DFT results

KSnFBr₂ [P2₁/m, No. 11] by PET-MAD-S 1.6+D3(BJ) (machine-learned potential) => lowest zone-center optical phonon frequency (negative if imaginary) 26.31 cm^-1
orthorhombic Pt₃Si, arsenic-on-silicon substitution, substituted fraction x = 1/8 by HSE06 => electronic density of states near the Fermi level (within about 0.4 eV) 0.230 states/eV per atom
Sc₃BiTe₂ (scandium bismuth telluride) [I4/mmm, No. 139] by PET-OMAD-S (machine-learned potential) => c44 22.02 GPa, Voigt-Reuss-Hill Poisson ratio ν_VRH 0.280, v_L (polycrystal) 4.238 km/s, polycrystalline transverse sound velocity 2.343 km/s, elastic Debye temperature θ_D 266.2 K
MgSc₄Al₅ intermetallic [P4/mmm, No. 123] by PET-OMat-S (machine-learned potential) => c44 71.77 GPa, Voigt-Reuss-Hill Poisson ratio ν_VRH 0.301, v_L (polycrystal) 6.192 km/s, polycrystalline transverse sound velocity 3.303 km/s, elastic Debye temperature θ_D 409.2 K
Sc₂AsSb [P6₃/mmc, No. 194], tellurium-on-antimony substitution, substituted fraction x = 1/8 by PET-OMat-S (machine-learned potential) => substitution energy E_sub -0.94 eV
TiNb₂Co₄Ag intermetallic [C2/m, No. 12] by WC => electronic density of states near the Fermi level (within about 0.4 eV) 0.873 states/eV per atom, spin polarization near the Fermi level 10.49 %, highest spin moment of any atom 0.847 μ_B
WIr₃ intermetallic [Pmmn, No. 59] by r2SCAN => theoretical band-gap energy 0.00 eV
W₂S₃Te [P2/m, No. 10], 2D sheet, thickness of 3 layers by HISS => theoretical band-gap energy 1.51 eV
Zr₂ZnIn intermetallic [I4/mmm, No. 139], (100) surface plane, slab thickness = 8.7 Å by r2SCAN => workfunction 3.84 eV
Y₄Ir₃Au intermetallic [P4/mmm, No. 123] by PET-MAD-S 1.6 (machine-learned potential) => Hill shear modulus 36.74 GPa, Young's modulus (Voigt–Reuss–Hill average) 99.15 GPa, c11 139.9 GPa, c12 103.9 GPa, c13 85.62 GPa, c33 157.1 GPa
HgAlGa₃Sb₄Te [Pm, No. 6] by r2SCAN => average distance d_avg from Ga to the 4 nearest atoms 2.669 Å, average distance d_avg from Al to the 4 nearest atoms 2.670 Å
CoPt₂Ni₂Si₄ (cobalt platinum nickel silicide) [P3m1, No. 156] by PBEsol => mean atomic volume 13.7 A^3/atom
Cd₂ZnSeTe₂ [P3m1, No. 156], antimony-on-selenium substitution (next to 3 Cd and 1 Zn), substituted fraction x = 1/6 by HSE06 (remark: doubtful: a missing or small moment may come from starting with too little spin, or none) => total spin magnetic moment of the cell 0.000 μ_B, highest spin moment of any atom 0.011 μ_B
NaCd₂InS₄ (sodium cadmium indium sulfide) [I4̄2m, No. 121], neutral sodium on the indium site, supercell of 32 atoms by HISS => theoretical widest DOS gap near the Fermi level E_F 2.196 eV, theoretical HOMO-LUMO gap 0.034 eV, total spin magnetic moment of the cell 2 μ_B, highest spin moment of any atom 0.360 μ_B
MoCu intermetallic [P4/mmm, No. 123], (110) surface plane, slab thickness = 3.6 Å by HSE06 => workfunction 4.28 eV
TaTi4Tl3 [Cmmm] by PET-OMat-S (machine-learned potential) => Hill shear modulus 39.20 GPa, Young's modulus (Voigt–Reuss–Hill average) 105.4 GPa, highest Gamma-point phonon wavenumber of the calculated cell 242.7 cm^-1, Voigt-Reuss-Hill Poisson ratio ν_VRH 0.345, v_L (polycrystal) 3.933 km/s, polycrystalline transverse sound velocity 1.914 km/s